DFT results

Crystal & Space group & Method & Mean free-carrier plasma frequency ωpl [eV] \\
\hline
NaW4O8 & I4/m & r²SCAN, from the Fermi surface & 1.72 \\
LaIr3Si2 & No. 191 & r²SCAN, from the Fermi surface & 5.43 \\
C15 LaRh2 & No. 227 & r²SCAN, from the Fermi surface & 3.69 \\
Zr3AsTe3 & No. 176 & r²SCAN+rVV10, from the Fermi surface & 1.94 \\
LuFeB2 & Pnma & r²SCAN, from the Fermi surface & 0.93 \\
Ba3PbN & P4/mmm & r²SCAN, from the Fermi surface & 2.73 \\
PaPtCd & No. 189 & r²SCAN, from the Fermi surface & 2.30 \\
CrB-type HfAl & - & r²SCAN+rVV10, from the Fermi surface & 4.78 \\
TaPt3 & No. 59 & r²SCAN, from the Fermi surface & 3.79 \\
Fe2RhPt & No. 139 & r²SCAN, from the Fermi surface & 4.45 \\
Na5BaHg2 & P4/mmm & r²SCAN+rVV10, from the Fermi surface & 4.05 \\
Cs3Rh6Bi2As4 & No. 139 & r²SCAN, from the Fermi surface & 3.02 \\
Y3Sc3OsTe2 & P-62m & r²SCAN, from the Fermi surface & 1.85 \\
KRu2As2 & No. 139 & r²SCAN+rVV10, from the Fermi surface & 3.60 \\
ScWC2 & No. 194 & PBEsol, from the Fermi surface & 4.25 \\
Ta2BSe2 & No. 194 & r²SCAN+D4, from the Fermi surface & 3.11 \\
inverse perovskite Sc3AlC & - & r²SCAN, from the Fermi surface & 0.88 \\
BiO2 & Fm-3m & r²SCAN, from the Fermi surface & 3.49 \\
TaIr2B2 & Cc & r²SCAN, from the Fermi surface & 2.58 \\
Pd3Be & No. 62 & r²SCAN, from the Fermi surface & 3.87 \\
Ca3Pd2H7 & No. 139 & r²SCAN+rVV10, from the Fermi surface & 3.99 \\
LiCaGe & No. 62 & r²SCAN, from the Fermi surface & 2.87 \\
In4NbMoS4 & No. 187 & r²SCAN, from the Fermi surface & 5.55 \\
SrAgGe & P63/mmc & r²SCAN+rVV10, from the Fermi surface & 4.25 \\